proton dissociation step [Hf(C₂H₅NO₂)(OH)₂(H₂O)₃]^2+ <=> [Hf(C₂H₄NO₂)(OH)₂(H₂O)₃]^+ + H^+ in water, ligand, in any protonation state: glycinate by ωB97M-V/SMD//B3LYP-D4 with no outer waters and a literature proton hydration energy (remark: this method missed its lab check; the method's mean absolute error on like measurements is 4.1 log units) -> pKa at 25 °C -0.8, standard Gibbs energy of reaction at 25 °C -4.6 kJ/mol
bare monoclinic HfO2(-111), adsorbed product of the step Hf(NMe2)3* → Hf(NMe2)2* + NMe2* (earlier: Hf(NMe2)4 dissociates at its bond to NMe2), coverage 0.76 per nm² by r²SCAN on r²SCAN+rVV10 geometries (remark: the product may have lower forms) -> shift of the vacuum level by the adsorbate (relative to the adsorbate-free surface) -0.54 eV
alpha-aluminum oxide, native Al interstitial, total magnetic moment 0 μB for q = -1 and 1 μB for q = -2, metastable configuration at q = -1 by DFT-HSE06 -> mass-weighted displacement ΔQ between the charge states (-1/-2) 2.92 amu^½ Å, largest displacement of an atom between the charge states (-1/-2) 0.26 Å
Cr monomer on bare InAs(110) by HSE06//r²SCAN+rVV10 (remark: the same calculation in r2SCAN+rVV10 missed its lab check on barriers; the adatom is metastable, as it's lower once it enters or rearranges the surface; it may sink or react before it hops; it lies within the top layers, so is no ordinary adatom) -> hopping diffusion barrier in the easiest direction 0.279 eV